Computed values

beta-Ga2O3 (C2/m), Cl on O's site next to N on O's site, charge +1, spin 1/2, on the O site with 3 Ga at a mean 1.91 Å and the O site with 3 Ga at a mean 1.87 Å, about C1 symmetry, nucleus: Ga with 3 O at 1.83 to 1.86 Å and 1 N at 1.90 Å, 1.9 Å from the atom with the most spin; HSE06 hybrid DFT (remark: the isotropic part lacks core polarization); isotropic hyperfine parameter a(⁶⁹Ga): -119 MHz; b(⁶⁹Ga) (axial hf term, A∥ = a + 2b): 2.74 MHz
wurtzite gallium mononitride (P63mc), Cd_Ga–Sn_Ga, charge +1, spin 1/2, about Cs symmetry, nucleus: Ga with 4 N at 1.94 to 1.95 Å, 4.35 Å from the atom with the most spin, mean of 2 alike; DD-PBE0 on HSE06 geometries (remark: the isotropic part lacks core polarization); isotropic hyperfine parameter a(⁶⁹Ga): -13.7 MHz; b(⁶⁹Ga) (axial hf term, A∥ = a + 2b): 0.88 MHz
zinc-blende gallium monoarsenide (F-43m), Si_As–V_As, charge +1, spin 1/2, about Cs symmetry, nucleus: Ga with 3 As at 2.40 Å, 4.34 Å from the atom with the most spin, mean of 2 alike; r2SCAN on HSE06 geometries (remark: this charge is never the stable one; the isotropic part lacks core polarization; in a test radical the isotropic part was over 25% off the all-electron value); isotropic hyperfine parameter a(⁶⁹Ga): 23.4 MHz; b(⁶⁹Ga) (axial hf term, A∥ = a + 2b): 12.9 MHz